Simulation summary

formula & space group & system & method & remark & result \\
\hline
bare Ru(0001) versus amorphous Al2O3 with 7.2 OH per nm² & - & initial uptake of tricarbonyl(trimethylenemethane)ruthenium after the inhibitor butanal (100 Pa; a full layer wherever it stays), precursor at 10 Pa & transition-state theory on r2SCAN+rVV10 (no better than guessing on published processes) & this method missed its lab check on sticking probabilities; first steps on ideal surfaces, not a film's selectivity; one patch of a glass that a learned potential made; the limits are for a further step that takes 1 s or no time; the slab has a lower form; this approach missed its lab check on selectivity; uptake on Al2O3 is rough; uptake on Ru(0001) may be too high & lower bound on the uptake rate on Ru(0001) relative to that on Al$_2$O$_3$ at 150 °C, as log10 -2.3; lower bound on the uptake rate on Ru(0001) relative to that on Al$_2$O$_3$ at 250 °C, as log10 -1.8; lower bound on the uptake rate on Ru(0001) relative to that on Al$_2$O$_3$ at 350 °C, as log10 -1.4; upper limit of the common logarithm of the uptake rate on Ru(0001) divided by that on Al$_2$O$_3$, 150 °C 0.0; upper limit of the common logarithm of the uptake rate on Ru(0001) divided by that on Al$_2$O$_3$, 250 °C 0.1; upper limit of the common logarithm of the uptake rate on Ru(0001) divided by that on Al$_2$O$_3$, 350 °C 1.6 \\
CoCp(CO)2 adsorbed on Si(100)-(2×1), with one H on each dimer atom & - & molecularly adsorbed at 0.85 per nm² & r2SCAN+rVV10 & - & shortest nonbonded C···H distance between adsorbate C and surface H 2.73 Å; largest change in Co-C bond length on adsorption 0.014 Å \\
anti-post-perovskite V$_3$PN & - & (001) single crystal, transport along [100], fully diffuse surface scattering (p = 0) & r2SCAN + a Boltzmann size-effect model & not checked against measurements; its bulk resistivity comes from a calculation that missed its lab check; the mean free path is too short for Boltzmann transport to be reliable & square-wire resistivity at 295 K and 5 nm linewidth 76.5 μΩ cm; square-wire resistivity at 295 K and 10 nm linewidth 66.6 μΩ cm; square-wire resistivity at 295 K and 20 nm linewidth 61.9 μΩ cm \\
previously adsorbate-free (110) face of InP loaded with 6.1 HBr per square nanometer & - & removal of one surface atom as InBr3(g), 1.47 nm² supercell & r2SCAN+rVV10 & not checked against measurements; a rebuilt layer, which a real surface needn't reach; an upper bound & lowest-energy removal cost among the sites examined, any ligands taken off the surface 1.87 eV \\
HfZrO$_4$ (HZO) & Cmmm, No. 65 & La$_{\mathrm{Zr}}$ center & r2SCAN with HSE06 band edges + a polaron self-interaction correction & less sure for a partly filled d or f shell; the host's gap may be too narrow; this method missed its lab check & E(0/−1) - E$_{VBM}$ 0.57 eV; E$_{CBM}$ - E(0/−1) 4.73 eV \\
clean TiN(100) & - & (2,4-dimethylpentadienyl)(ethylcyclopentadienyl)ruthenium adsorbed on a full inhibitor layer of acetylacetone (enol) (bound by Hacac → C5H7O2* + ½ H2; 3.4 per nm²), 1.78 nm² periodic slab, gas held at 10 Pa & transition-state theory on optB88-vdW//r2SCAN+rVV10 & not checked against measurements; its electronic state is in doubt; with estimated vibrations & log10 θ$_{eq}$ of the intact molecule at 250 °C, neglecting reactions -8.6 \\
gas-phase reaction BH2(NHtBu) → BH2(NH2) + Me2C=CH2 & - & - & PBE0-D3(BJ) & - & magnitude of the imaginary vibrational frequency at the first-order saddle point 1818 cm-1; transition-state C-H bond length (bond being broken) 1.280 Å; transition-state N-C bond length (bond being broken) 2.279 Å; forming N-H bond length in the transition state 1.517 Å \\
subsurface H_i in WSi$_2$(112) (tetragonal, Si termination) & - & H adlayer at 9.7 at./nm² (8 at./cell), most weakly held atom buried at its energetically preferred site 2.15–4.3 Å down, rest of the layer still on the surface & r2SCAN+rVV10 on rescaled rev-vdW-DF2 geometries & the same calculation in rev-vdW-DF2 missed its lab check on pure metals & energy relative to the adsorbed state H* 1.54 eV \\
thermal ALD of Rh on Rh(111) from [RhCl(PF3)2]2, then chd & - & doses: 10 Pa for 2 s then 100 Pa for 10 s, with 5 s purges, chd: 1,3-cyclohexadiene & a mean-field microkinetic model on optB88-vdW//rev-vdW-DF2 (worse than guessing on published processes) & this model missed its lab check; near this end, the cycles swing, perhaps falsely, and their mean is taken & high-temperature end of the ALD window for a scan from 50 to 400 °C 100 °C \\
amorphous HfO$_2$ film surface with an areal OH density of 6.7/nm² & - & reaction SiMe2(NMe2)2 → SiMe2(NMe2)* + NMe2* (SiMe2(NMe2)2 = bis(dimethylamino)dimethylsilane), 1.19 nm² periodic slab, gas held at 10 Pa & transition-state theory on HSE06-D3(BJ)//r2SCAN+rVV10 & r2SCAN+rVV10 missed its lab check on sticking probabilities; one patch of a glass that a learned potential made; other bonds change too; the product can fall back, so it assumes a further step that takes 1 s; with estimated vibrations & log10 of the net rate per site in s⁻¹ at 150 °C, for this reaction in the absence of competing ones -7.4; log10 of the net rate per site in s⁻¹ at 250 °C, for this reaction in the absence of competing ones -9.2; log10 of the net rate per site in s⁻¹ at 350 °C, for this reaction in the absence of competing ones -10.6; log10 of the net rate per site in s⁻¹ at 450 °C, for this reaction in the absence of competing ones -11.6 \\
gaseous Cu(NMe2)2 & - & name: bis(dimethylamido)copper & PBE0-D3(BJ)//ωB97X-D3(BJ) & not checked against measurements; the double hybrid and the other functionals disagree & IP_vert 6.55 eV; vertical electron affinity 1.02 eV; EA (adiabatic) 1.32 eV \\
clean a-InGaZnO$_4$ slab & - & C atom (bonded to 3 H and C; one of 2 alike) of intact adsorbed ZnEt2, at a coverage of 0.86/nm² & r2SCAN ΔSCF on r2SCAN+rVV10 geometries & not checked against measurements; one small patch, and a learned potential made the glass; at best metastable, as a reacted form is lower & core-level C 1s binding-energy shift (relative to C bonded to 3 H and C in gaseous ZnEt2) -0.22 eV; initial-state part of the C 1s shift (relative to C bonded to 3 H and C in gaseous ZnEt2) 1.10 eV; final-state (screening) part of the C 1s shift (relative to C bonded to 3 H and C in gaseous ZnEt2) -1.32 eV \\
interstitial molecular N$_2$ in amorphous gallium zinc oxide (Ga:Zn = 5:1) & - & next to a cavity, relaxed structure at charge 0: N$_2$ molecule bound to Zn through one N at 2.44 Å, other N not metal-bound, E$_F$ at CBM, vs. N$_2$(g) & HSE06 (relaxed in HSE06) & a learned potential made the glass; not checked against measurements; without dispersion; one site in one model & charged-state formation energy (q = 0) 2.05 eV \\
cubic ZrO$_2$ (111) slab model (space group P-43m, 5 cation layers, no substrate) & - & at -6% biaxial strain, bare, held to its symmetry & r2SCAN+rVV10 & not checked against measurements; keeps its phase only while its symmetry is held & mean cation–O bond length for 3-coordinate O on the positively polarized surface 2.13 Å; average Bader charge of O_3c on the P+ surface -1.33 e; mean cation–O bond length for 4-coordinate O on the positively polarized surface 2.17 Å; average Bader charge of O_4c on the P+ surface -1.35 e \\
interstitial O in amorphous In-Ga-Zn oxide (In:Ga:Zn = 1:1:4) & - & at a site where it rests at charge 0 as a peroxide ion, with O bonded to Zn at 1.94 Å, Zn at 1.94 Å, In at 2.54 Å, and O bonded to In at 2.12 Å, Zn at 2.21 Å, Fermi level at the conduction band minimum, against ½O2 & DD-PBE0 & a learned potential made the glass; not checked against measurements, and a related check on crystals missed; one site in one model & charged-state formation energy (q = 0) 0.84 eV; charged-state formation energy (q = -2) -1.89 eV \\
clean ruthenium (0001) surface & - & HfCl4 adsorbed on a full inhibitor layer of diethyl sulfide (bound by Et2S → C2H5S* + C2H5*; 2.5 per nm²), less one molecule per cell,, 1.57 nm² periodic slab, gas held at 10 Pa & transition-state theory on rev-vdW-DF2//r2SCAN+rVV10 & not checked against measurements; with estimated vibrations & log10 θ$_{eq}$ of the intact molecule at 250 °C, neglecting reactions 0.0 \\
reactant complex of the gas-phase ligand exchange MoO2Br2 + SiH3N(CH3)2 → MoO2(N(CH3)2)Br + SiH3Br & - & spin singlet & r2SCAN-D4//ωB97X-D3(BJ) & not checked against measurements & ΔH_298 with respect to the isolated reactants -48.9 kJ mol⁻¹ \\
Al (aluminum) & Fm-3m, No. 225 & decohesion at a (111) layer of gold atoms substituting for aluminum, Γ_Au = 3.63 nm⁻² (1 per 4 primitive 2D cells), cell charge q = 0, cut between atomic planes spaced by 2.30 Å, post-cleavage state with Au on the geometry-optimized surface & DFT-r2SCAN & - & vacuum work function (of the face with Au) 4.14 eV \\
Si2=N• dangling bond near the Si$_3$N$_4$/Si(001) interface & - & 1.6 Å into the amorphous Si3N4 from interface 2, total charge 0, reaction: N-H → bare N + H in a nearby bond & DFT-r2SCAN & one path at one site in one model; only H's modes are counted, with one too many at the saddle; not checked against measurements & ΔE$_{ZPE}$‡ (forward, H) -0.167 eV; ZPE(TS) − ZPE(initial state), D isotope -0.118 eV; ΔZPE of the reverse barrier with hydrogen -0.080 eV; ΔE$_{ZPE}$,rev (D) -0.057 eV; zero-point vibrational energy (ZPVE) correction to the energy of reaction, with H -0.087 eV; reaction ZPE change, products minus reactants, with D -0.062 eV \\
Ge-doped antipolar orthorhombic Pbca Hf$_{0.5}$Zr$_{0.5}$O$_2$ with 9.38% of the cation sites occupied by Ge & - & fully relaxed, single Zr$_{15}$Hf$_{14}$Ge$_3$O$_{64}$ SQS & DFT-PBEsol & not checked against measurements & smallest of the three pseudocubic lattice parameters 4.987 Å; intermediate pseudocubic lattice parameter 5.050 Å; longest cell edge in the pseudocubic setting 5.203 Å \\
Ga-Zn-O in the amorphous phase (Ga:Zn at. ratio 1:1) & - & O atom (bonded to 2 Ga and 1 Zn at 1.84 to 2.02 Å), pristine structure from quench run 2 & LAK on r2SCAN geometries & such values missed their lab check; a learned potential made the glass & nuclear quadrupole coupling constant C_Q of ¹⁷O 4.96 MHz \\
gaseous MoO(OH)2 & - & name: dihydroxooxomolybdenum & CCSD(T)//ωB97X-D3(BJ) & not checked against measurements; a ground state's spin is unsure & IP_vert 8.43 eV; IP_ad 7.90 eV; vertical electron affinity 1.05 eV; EA (adiabatic) 1.37 eV \\
adlayer of TiCp on Si-terminated C54-TiSi2(111) & - & supercell area of 1.82 nm² & RPBE//rev-vdW-DF2 & not checked against measurements; the surface itself rearranges; a forced packing, past saturation; the program warned about an electronic state & adsorbate formation energy averaged over the layer, 5.0 nm⁻², with chemical potentials set by Ti(s), CH$_4$(g) and H$_2$(g) 6.40 eV \\
gallium-doped wurtzite Al$_{0.75}$Sc$_{0.25}$N (16.7% of cation sites) & - & film orientation (0001), -3% biaxial strain, single quasi-random Al$_{28}$Sc$_{12}$Ga$_8$N$_{48}$ supercell, lowest unconstrained path located for switching 48 formula units & DFT-r2SCAN & not checked against measurements & barrier height for polarization switching 90.6 meV per formula unit \\
tetragonal (P42/nmc) HfO$_2$ co-doped with 3.12 at.% Ca and 6.25 at.% Nb (cation basis) & - & fully relaxed, single Hf$_{29}$Nb$_2$CaO$_{64}$ SQS & DFT (LDA) & not checked against measurements; the tetragonal cell is distorted, and is tetragonal only on average & tr(ε$_∞$)/3 5.29 \\
Co-terminated fluorite CoSi2(100) with a flat, clean surface & - & primitive 2D unit cell of the surface & DFT-r2SCAN & - & relaxation of the surface layer spacing d$_{12}$ (positive if it expands) -7.2 % \\
antiparallel-stacked PtSe$_2$ bilayer in the AbC AcB configuration & - & biaxial strain of +2%, stacking sequence read from the bottom up, capital letters denote anions & DFT (LDA) & not checked against measurements & absolute VBM position (referenced to the vacuum above) -5.107 eV; E$_C$ − E$_{vac}$,top -4.788 eV \\
vdW heterojunction of 1L SnSe$_2$ on 1L GaSe with antiparallel AbbA-BaC stacking order & - & anion positions in capital letters, lowest plane first, strained to remove the lattice mismatch & optB86b-vdW & not checked against measurements & ΔV (top vacuum − bottom vacuum) -95.6 mV; interlayer shear mode (SM) frequency for rigid layers 13.5 cm-1; interlayer breathing frequency ω$_{LB}$ in the rigid-layer model 26.0 cm-1 \\
4H-silicon carbide & - & H$_{\mathrm{i}}$–C$_{\mathrm{Si}}$ complex, 4H polytype, charge -1, Cs symmetry, local vibrational mode: the 2nd highest of 3, a bend or wag of H across its bond to C & PBEsol at r2SCAN's lattice & - & harmonic vibrational frequency 1299 cm-1 \\
borophosphosilicate glass with three B and two P to 14 Si (modelled as Si28B6P4O75) & - & reaction Si-O + NH3 → Si-NH2 + H-O of one molecule with one Si-O bond, at one 1.63 Å bond picked for a low transition state, with the attacked Si bonded to 4 O, and the leaving O to 1 P and 1 Si at an angle of 151° to the bond & r2SCAN+rVV10 & barely checked against measurements; the glass is a bond-switching model; probably about 0.2 eV too low, to judge by coupled cluster on molecules & transition-state energy relative to the gas-phase molecule and pristine glass 0.10 eV; activation barrier ΔE‡ referenced to the molecule's most stable precursor state at the bond 0.64 eV \\
a-Si$_3$N$_4$ with an areal density of 4.3 per nm² for NH$_2$ and 4.3 per nm² for NH & - & reaction Mo(CO)6 → MoC6O6(NH2)* (in which the surface's Si-N bond parts, with what it took from the surface in brackets) at a full inhibitor layer of 1,2,4-triazole (bound by triazole + NH2* → C2H2N3* + NH3; 3.4 per nm²), 1.16 nm² periodic slab, gas held at 10 Pa & transition-state theory on rev-vdW-DF2//r2SCAN+rVV10 & not checked against measurements; its edge-sharing tetrahedra may be unusually reactive; one patch of a glass that a learned potential made; the slab has a lower form; with estimated vibrations & log10 of the net rate per site in s⁻¹ at 150 °C, for this reaction in the absence of competing ones -18.1; log10 of the net rate per site in s⁻¹ at 250 °C, for this reaction in the absence of competing ones -14.7; log10 of the net rate per site in s⁻¹ at 350 °C, for this reaction in the absence of competing ones -12.7 \\
gas-phase reaction La(NiPr2)3 → LaH(NiPr2)2 + iPrN=CMe2 & - & - & ωB97M-V//PBE0-D3(BJ) & not checked against measurements & enthalpy of reaction at 298 K 182.9 kJ mol⁻¹; reaction Gibbs energy, Δ$_r$G, at T = 298 K and p = 1 bar 121 kJ mol⁻¹; reaction Gibbs energy, Δ$_r$G, at T = 500 K and p = 1 bar 75 kJ mol⁻¹; reaction Gibbs energy, Δ$_r$G, at T = 700 K and p = 1 bar 28 kJ mol⁻¹ \\